HSE06 on r2SCAN geometries run on amorphous In-Zn oxide (In:Zn = 1:1), Zn atom (bonded to 4 O; 3.23 Å from the defect) at interstitial H (charge +1; as a hydroxyl; nearest metals In at 2.5 Å, In at 2.6 Å, In at 2.9 Å, In at 3.2 Å and Zn at 3.2 Å) (remark: such values missed their lab check; a learned potential made the glass; includes a lasting rearrangement of the glass) finished: electric quadrupole interaction constant C_Q(⁶⁷Zn) = -15.2 MHz
r2SCAN run on non-crystalline InGaZnO4, H atom (of a hydroxyl; nearest O at 0.970 and 2.23 Å; its O has Ga at 2.02 Å (which has 5 O), Zn at 2.02 Å (5 O), Ga at 2.08 Å (5 O)) at interstitial H (charge +1; as a hydroxyl; nearest metals Ga at 2.4 Å, Ga at 2.7 Å, Zn at 2.7 Å, Ga at 2.8 Å and Ga at 3.2 Å) (remark: such values missed their lab check, which had only other elements; a learned potential made the glass; includes a lasting rearrangement of the glass) finished: ²H QCC (C_Q) = 0.284 MHz, asymmetry parameter η of the electric field gradient tensor = 0.01
optB88-vdW//rev-vdW-DF2 run on CHC(C)O on the (211) surface of rhodium precovered with 16.9 oxygen atoms per nm², 1.07 nm² of surface per periodic cell (remark: the same calculation in rev-vdW-DF2 missed its lab check on clean surfaces; the surface itself rearranges; the layer rearranges into a higher form than its reference, and a lower one may exist; an adsorbed state may be short-lived; the layer has a lower arrangement that the search missed; may include a further rebuilding of the surface; the layer is metastable) finished: formation energy (gas-phase references: CH4, H2O, H2) = 5.46 eV, coverage-induced change in adsorption energy from the clean surface (positive if weaker) = 1.98 eV
HSE06 run on baddeleyite-type hafnium oxide, F in an interstitial position adjacent to H in an interstitial position, N↑ − N↓ equivalent to 1 μB at q = -1 and 0 μB at q = -2, higher-lying local minimum at q = -1 (remark: one charge is never the lowest (negative U); the pair isn't bound at some charges; the host also self-traps holes; such values missed their lab check) finished: free-to-bound emission linewidth at 0 K (hole capture in charge state -2) = 0.55 eV
r2SCAN + T-matrix and Boltzmann transport run on 4H-SiC (space group P63mc), Rh on Si's site, 4H polytype, hexagonal (h) Si site, charge +1, no free-carrier scattering, averaged over directions (remark: this method missed its lab check on dopants that give free carriers; the defect's scattering is probably a little low) finished: lattice heat conductivity for 1 × 10¹⁷ defects per cubic centimetre at 300 K = 424 W/mK, κ_lat(300 K) at a defect concentration of 1×10¹⁸ cm⁻³ = 397 W/mK, lattice thermal conductivity at 300 K for a defect concentration of 1 × 10¹⁹ cm⁻³ = 314 W/mK, phonon thermal conductivity at 300 K and a defect density of 1 × 10²⁰ cm⁻³ = 173 W/mK
ωB97M-V/C-PCM//B3LYP-D4 run on aqueous cleavage of the Si-O bond of Si(OH)2-O in the ring Si(OH)2O(SiH2O)2 (a cluster model of strained SiO2) by water, microsolvated by 3 additional waters, in pure water, associative channel (remark: this method missed its lab check) finished: Gibbs free energy barrier at 25 °C (largest rise from the reactants or any preceding minimum) = 88.5 kJ mol⁻¹, log10(k_Eyring/s⁻¹) per bond at 25 °C in pure water = -2.7
r2SCAN+rVV10 run on 4-layer stack of BN in Ab Ca Ab Ba stacking, stacking listed bottom to top, anions in uppercase (remark: not checked against measurements) finished: share of the CBM partial charge density in layer 1 from the bottom = 6 %, share of the CBM partial charge density in layer 2 from the bottom = 22 %, share of the CBM partial charge density in layer 3 from the bottom = 46 %, share of the CBM partial charge density in layer 4 from the bottom = 27 %
r2SCAN on HSE06 geometries run on β-gallium oxide, Cr replacing Ga, charge +2, spin 1/2, on the Ga site with 4 O at a mean 1.84 Å, about Cs symmetry, nucleus: Ga with 6 O at 1.91 to 2.14 Å, 3.4 Å from the atom with the most spin, mean of 2 alike finished: e²qQ/h for ⁶⁹Ga = 23.4 MHz, net unpaired spin inside the atomic Voronoi polyhedron = 0.001 electrons